[DFT-r2SCAN] one hydrogen atom introduced into the amorphous Cu₆₀Zr₄₀ structure, in one cell, at the highest saddle of the easiest endless path, with nearby atoms Cu 1.70, Zr 2.01, Zr 2.06 Å away (remark: a learned potential made the glass): H net atomic charge (Bader partitioning) = -0.64 e, approximate partial molar volume of hydrogen (per atom) = 2.8 Å3, change in the cell's magnetic moment on adding H = -0.17 Bohr magnetons, maximum atomic displacement in the host (occurring for Cu) = 0.39 Å
[r²SCAN ΔSCF on r²SCAN+rVV10 geometries] Rh(111) (clean surface), surface Rh atom (bonded to 9 Rh, and to Co of the adsorbate; level with the adsorbate-free surface's top heavy atom) beside intact adsorbed CoCp2, coverage = 1.01/nm2 (remark: its lab check passed, but had no case like this; partly dissociated, with a bond stretched by over 18%; includes a rearrangement of the slab): binding energy of the Rh 3d5/2 photoemission line (zero at the Fermi level, calibrated using one measured line) = 306.94 eV, ΔEB(Rh 3d5/2) relative to the substrate line = -0.28 eV, Rh 3d5/2 core-level shift excluding final-state screening, relative to the same line of the substrate = -0.38 eV, relaxation contribution to the Rh 3d5/2 chemical shift with respect to the substrate peak = 0.10 eV
[transition-state theory on RPBE//r²SCAN+rVV10] OH-terminated α-cristobalite SiO₂(101) with 4.9 OH nm⁻² as single silanols, reaction O-SiHMe(OEt)* + H2O → O-SiHMe(OH)* + EtOH (co-reactant's ligand exchange; following O-H* + SiHMe(OEt)2 → O-SiHMe(OEt)* + EtOH; the grafted Si is bonded to one O of the surface), simulation box cross-sectional area: 1.63 nm2 (remark: r2SCAN+rVV10 missed its lab check on barriers; a higher saddle may lie on the way): log_10 r for barrier crossing from the gas phase (r in s⁻¹ per unoccupied site, p = 1 Torr, T = 100 °C) = -13.1, log_10 r for barrier crossing from the gas phase (r in s⁻¹ per unoccupied site, p = 1 Torr, T = 200 °C) = -10.3, log_10 r for barrier crossing from the gas phase (r in s⁻¹ per unoccupied site, p = 1 Torr, T = 300 °C) = -8.5, log_10 r for barrier crossing from the gas phase (r in s⁻¹ per unoccupied site, p = 1 Torr, T = 400 °C) = -7.2, log10 k for the surface reaction of the adsorbed reactant (k in s⁻¹, 100 °C) = -5.6, log10 k for the surface reaction of the adsorbed reactant (k in s⁻¹, 200 °C) = -2.0
[LAK on r²SCAN geometries] a-In–Ga–Zn–O with cation ratio In:Ga:Zn = 1:3:6, Ga atom (bonded to 4 O; 3.41 Å from the defect) at an O vacancy holding one H (charge -1; as H on metal; the missing O was bonded to 2 Ga and 1 Zn; nearest metals Ga at 1.7 Å, Zn at 1.9 Å, Ga at 2.5 Å, Zn at 3.2 Å and Ga at 3.3 Å) (remark: such values missed their lab check; a learned potential made the glass; it may ionize in a larger cell; metals trap two of the electrons, and in HSE06 such forms are almost never as stable as charge +1): ⁷¹Ga quadrupole coupling constant (C_Q) = 11.3 MHz
[optB88-vdW//rev-vdW-DF2] the reaction SiHBr3* → SiHBr2* + Br* on Si/Ti-terminated C54-TiSi2(131) (axes a < b < c) (remark: the same calculation in rev-vdW-DF2 missed its lab check; it probably has a faster way to split; further bonds break past the saddle): barrier height from the adsorbed reactant to the transition state = 0.02 eV, transition-state level on the energy profile, with the gas-phase reactant as zero = -1.27 eV
[B3LYP-D4/C-PCM] wet-etch intermediate for breaking the Ti-N bond of TiF₃-NHTi(OH)₃ (cluster model for the oxidised surface of Ti nitride) with aqueous H₃PO₄, 3 further explicit waters, etchant at 1 mol/L, a path on which the metal first binds the new group; at this point: with the bond whole and a new group other than water on the metal: Ti(central)–N(leaving) bond length = 2.057 Å
[rev-vdW-DF2] CH₂OH* → CH₂* + OH* on Al/Ru-terminated RuAl(110) (remark: this method missed its lab check): barrier height from the adsorbed reactant to the transition state = 0.19 eV
[rev-vdW-DF2//r²SCAN+rVV10] slab of Ge(111) whose top-layer atoms are each capped with one H, etch step (*Ge)GeH(OH)2 + HF(g) → *GeH + GeHF(OH)2(g) (HF breaking the last Ge-Ge back bond), simulation box with 1.25 nm² in-plane area (remark: not checked against measurements): initial-state adsorption energy Ead (negative for binding) = -0.51 eV, ΔE (separated reactants → separated products) = -0.01 eV, ΔE_rxn from isolated reactants to adsorbed products (before desorption) = -0.20 eV, desorption energy E_des of the volatile product = 0.19 eV